Relaxed structures from a DFT study of Al on Zn's site next to interstitial H in ZnS (F-43m)

They can include metastable forms, forms that only their symmetry keeps from distorting, and reference structures, such as a clean host or a free molecule. Many lattices were held, and may come from another functional. Learned potentials proposed many of the starting structures, and made any amorphous part.

A supercell with the defect (1 Al, 1 H, 32 S and 31 Zn atoms), relaxed in r2SCAN:
65
Lattice="0 10.7803 0 -10.7803 0 0 0 0 10.7803" pbc="T T T"
Zn -5.393 5.388 0.002
Zn -0.003 5.4 0.012
Zn -2.696 8.084 0.001
Zn -5.38 10.777 0.012
S -6.745 4.035 1.315
S -1.357 4.044 1.337
S -4.042 6.738 1.347
S -6.736 9.423 1.337
S -1.343 9.437 1.339
S -9.439 1.34 1.351
S -4.05 1.362 1.356
S -9.418 6.73 1.355
Zn -5.441 2.724 2.746
Zn -0.065 2.651 2.671
Zn -8.057 5.34 2.746
Zn -2.696 5.388 2.697
Zn -5.392 8.084 2.697
Zn -0.004 8.073 2.685
Zn -8.129 10.715 2.671
Zn -2.707 10.776 2.685
S -6.733 1.221 4.038
S -9.559 4.047 4.038
S -4.009 4.035 4.05
S -1.357 6.748 4.041
S -6.745 6.771 4.05
S -4.032 9.423 4.041
S -1.363 1.327 4.051
S -9.453 9.417 4.051
H -6.848 3.93 4.154
Al -7.794 2.986 5.099
Zn -10.721 0.059 5.397
Zn -2.693 2.687 5.398
Zn -5.44 5.34 5.361
Zn -0.065 5.414 5.434
Zn -8.093 8.087 5.398
Zn -2.688 8.092 5.406
Zn -5.366 10.715 5.434
S -9.272 1.508 6.578
S -4.046 1.34 6.744
S -9.439 6.734 6.744
S -4.05 6.73 6.723
S -1.312 9.468 6.723
S -1.363 4.034 6.758
S -6.746 9.417 6.758
S -6.732 4.048 6.863
Zn -8.092 0.059 8.026
Zn -10.721 2.688 8.026
Zn -2.708 5.4 8.089
Zn -5.38 8.072 8.089
Zn -0.002 8.1 8.088
Zn -2.679 10.778 8.088
Zn -5.366 2.651 8.15
Zn -8.128 5.414 8.15
S -6.746 1.327 9.449
S -1.312 1.362 9.397
S -9.453 4.034 9.449
S -4.032 4.044 9.442
S -6.736 6.748 9.442
S -1.343 6.746 9.429
S -4.034 9.437 9.429
S -9.418 9.468 9.397
Zn -8.093 2.687 10.779
Zn -2.689 2.679 10.774
Zn -8.101 8.091 10.774
Zn -0.002 10.778 10.765

A supercell with the defect (1 Al, 1 H, 32 S and 31 Zn atoms), relaxed in HSE06:
65
Lattice="0 10.7803 0 -10.7803 0 0 0 0 10.7803" pbc="T T T"
Zn -5.396 5.384 0.005
Zn -0.005 5.402 0.014
Zn -2.699 8.081 0.004
Zn -5.378 10.775 0.014
S -6.749 4.031 1.317
S -1.357 4.044 1.338
S -6.736 9.423 1.338
S -1.344 9.436 1.337
S -9.442 1.338 1.352
S -4.05 1.364 1.355
S -9.416 6.73 1.355
S -4.045 6.734 1.351
Zn -5.441 2.721 2.746
Zn -0.065 2.651 2.672
Zn -8.059 5.34 2.745
Zn -2.699 5.384 2.701
Zn -5.396 8.081 2.701
Zn -0.005 8.071 2.683
Zn -8.129 10.715 2.672
Zn -2.709 10.775 2.683
S -6.738 1.225 4.043
S -9.554 4.042 4.043
S -1.357 6.747 4.041
S -4.033 9.423 4.041
S -1.364 1.325 4.052
H -6.845 3.936 4.149
S -4.012 4.031 4.054
S -6.749 6.768 4.054
S -9.455 9.416 4.052
Al -7.791 2.989 5.096
Zn -10.713 0.067 5.396
Zn -2.692 2.684 5.401
Zn -5.44 5.34 5.364
Zn -0.065 5.413 5.434
Zn -8.096 8.087 5.401
Zn -2.684 8.095 5.406
Zn -5.367 10.715 5.434
S -9.262 1.518 6.567
S -4.047 1.338 6.747
S -9.442 6.733 6.747
S -4.05 6.73 6.721
S -1.308 9.472 6.721
S -1.364 4.033 6.76
S -6.747 9.416 6.76
S -6.738 4.042 6.859
Zn -8.091 0.067 8.019
Zn -10.713 2.689 8.019
Zn -5.367 2.651 8.15
Zn -8.129 5.413 8.15
Zn -2.709 5.402 8.09
Zn -5.378 8.071 8.09
Zn -0.003 8.104 8.088
Zn -2.676 10.777 8.088
S -6.747 1.326 9.45
S -1.308 1.364 9.393
S -9.454 4.033 9.45
S -4.033 4.044 9.442
S -6.736 6.747 9.443
S -1.344 6.748 9.429
S -4.032 9.436 9.429
S -9.416 9.472 9.393
Zn -8.096 2.684 10.778
Zn -2.685 2.679 10.77
Zn -8.101 8.095 10.77
Zn -0.003 10.777 10.761

A supercell with the defect (1 Al, 1 H, 32 S and 31 Zn atoms), relaxed in PBEsol:
65
Lattice="0 10.7803 0 -10.7803 0 0 0 0 10.7803" pbc="T T T"
Zn -5.396 5.384 0.005
Zn -0.005 5.403 0.014
Zn -2.699 8.081 0.004
Zn -5.377 10.775 0.014
S -6.748 4.032 1.317
S -1.359 4.045 1.335
S -6.735 9.421 1.335
S -1.344 9.436 1.337
S -9.442 1.338 1.351
S -4.049 1.363 1.354
S -9.417 6.731 1.354
S -4.045 6.735 1.35
Zn -5.439 2.723 2.744
Zn -0.069 2.652 2.669
Zn -8.057 5.341 2.745
Zn -2.699 5.384 2.701
Zn -5.396 8.081 2.701
Zn -0.006 8.071 2.682
Zn -8.128 10.711 2.669
Zn -2.709 10.774 2.682
S -6.724 1.216 4.029
S -9.565 4.056 4.029
S -1.359 6.75 4.04
S -4.03 9.421 4.04
S -1.365 1.326 4.05
H -6.834 3.943 4.142
S -4.011 4.032 4.053
S -6.748 6.768 4.053
S -9.454 9.415 4.05
Al -7.795 2.984 5.101
Zn -10.72 0.06 5.395
Zn -2.693 2.684 5.401
Zn -5.438 5.342 5.362
Zn -0.069 5.415 5.433
Zn -8.096 8.087 5.401
Zn -2.685 8.095 5.407
Zn -5.365 10.711 5.433
S -9.275 1.505 6.58
S -4.046 1.338 6.747
S -9.442 6.734 6.747
S -4.048 6.732 6.722
S -1.31 9.47 6.722
S -1.365 4.035 6.759
S -6.745 9.415 6.759
S -6.723 4.057 6.869
Zn -8.09 0.06 8.026
Zn -10.72 2.69 8.026
Zn -2.709 5.403 8.091
Zn -5.377 8.071 8.091
Zn -0.004 8.103 8.089
Zn -2.677 10.776 8.089
Zn -5.365 2.653 8.153
Zn -8.127 5.415 8.153
S -6.745 1.327 9.45
S -1.31 1.363 9.396
S -9.453 4.035 9.45
S -4.031 4.045 9.444
S -6.735 6.749 9.444
S -1.344 6.748 9.43
S -4.032 9.436 9.43
S -9.417 9.47 9.396
Zn -8.096 2.684 10.778
Zn -2.686 2.678 10.771
Zn -8.102 8.094 10.771
Zn -0.004 10.776 10.762

A supercell with the defect (1 Al, 1 H, 32 S and 31 Zn atoms), relaxed in RPBE:
65
Lattice="0 10.7803 0 -10.7803 0 0 0 0 10.7803" pbc="T T T"
Zn -8.097 2.683 -0.001
Zn -5.396 5.383 0.005
Zn -0.006 5.404 0.015
Zn -2.699 8.081 0.004
Zn -5.376 10.774 0.015
S -6.749 4.031 1.317
S -1.358 4.045 1.336
S -6.735 9.422 1.336
S -1.343 9.437 1.336
S -9.442 1.338 1.353
S -4.049 1.367 1.354
S -9.413 6.731 1.354
S -4.045 6.735 1.35
Zn -0.069 2.649 2.671
Zn -5.442 2.717 2.748
Zn -8.063 5.338 2.747
Zn -2.7 5.384 2.701
Zn -5.396 8.08 2.701
Zn -0.006 8.07 2.681
Zn -8.131 10.711 2.671
Zn -2.71 10.774 2.681
S -6.736 1.218 4.041
S -9.562 4.044 4.041
S -1.358 6.749 4.04
S -4.031 9.422 4.04
S -1.366 1.323 4.053
H -6.842 3.938 4.147
S -4.011 4.031 4.054
S -6.749 6.769 4.054
S -9.457 9.414 4.053
Al -7.792 2.988 5.097
Zn -10.709 0.071 5.398
Zn -2.694 2.683 5.402
Zn -5.442 5.338 5.368
Zn -0.069 5.413 5.436
Zn -8.097 8.086 5.402
Zn -2.682 8.098 5.408
Zn -5.367 10.711 5.436
S -9.253 1.527 6.558
S -4.047 1.338 6.747
S -9.442 6.732 6.747
S -4.049 6.731 6.718
S -1.304 9.476 6.719
S -1.366 4.032 6.762
S -6.748 9.414 6.762
S -6.736 4.044 6.867
Zn -8.093 0.071 8.014
Zn -10.709 2.687 8.014
Zn -2.71 5.404 8.091
Zn -5.376 8.069 8.091
Zn -0.002 8.105 8.088
Zn -2.675 10.778 8.088
Zn -5.367 2.649 8.154
Zn -8.131 5.413 8.154
S -1.304 1.366 9.389
S -4.032 4.045 9.443
S -6.735 6.748 9.443
S -1.343 6.749 9.429
S -4.031 9.437 9.429
S -9.414 9.476 9.389
S -6.748 1.323 9.452
S -9.456 4.032 9.452
Zn -2.682 2.677 10.767
Zn -8.103 8.098 10.767
Zn -0.003 10.777 10.76
